DFT results

Calculations on MnPd3Zn12 [P4/mmm] with PBEsol yield an energy of formation of -0.3 eV/atom.
Calculations on the (11-20) surface of K3B6O10Br [R3m] with r²SCAN+rVV10 yield a surface energy of 0.8 J/m2.